Computed values

1. K2ZnSnTe4 (I-42m, #121): r²SCAN+rVV10 formation energy -0.77 eV per atom
2. La3GaTe2 (C2/m, #12): HSE06 formation energy -1.45 eV per atom
3. LiCa2Nb3O10 (P21/c, #14): r²SCAN formation energy -3.05 eV per atom
4. SrAu2O4 (I41/a, #88): r²SCAN formation energy -1.25 eV per atom
5. MgZn2Se3 (Cmc21, #36): HSEsol formation energy -1.04 eV per atom
6. CaZnAl3 (I4mm, #107): r²SCAN formation energy -0.32 eV per atom
7. corundum-type Tl2O3: PBE0 formation energy -0.58 eV per atom [lab value: Tl2O3 (Ia-3): formation enthalpy -395 kJ/mol, or -0.819 eV/atom]
8. ZrTa2C3 (Immm, #71): r²SCAN formation energy -0.80 eV per atom
9. Y2Ga3 (I4/mmm, #139): r²SCAN formation energy -0.48 eV per atom
10. ordered Mg0.25Zn0.75O (Cm, #8): HSE06 formation energy -1.84 eV per atom
11. Ca6MnAl(BO3)6 (P-1, #2): r²SCAN+U formation energy -3.04 eV per atom
12. Y3Ag4Ge4 (Immm): r²SCAN+rVV10 formation energy -0.59 eV per atom